DFT results

a bilayer of GaSe-type GaInS2 (S-Ga-In-S from the bottom) on GaSe-type GaInS2 (S-In-Ga-S from the bottom) in AbbA BccB stacking (sites lettered from the bottom, anions in capitals) was studied in rev-vdW-DF2 with spin-orbit coupling (remark: not checked against measurements), where its difference in mean electrostatic potential at the atomic sites (upper layer minus lower) equals -6.5 mV.